Simulation summary

Crystal	Symmetry	Theory	Calculated energy band gap [eV]
BaZrB2O6	R-3, #148	HSE06	6.05
LuLiO2	R-3m, #166	r2SCAN+rVV10	4.62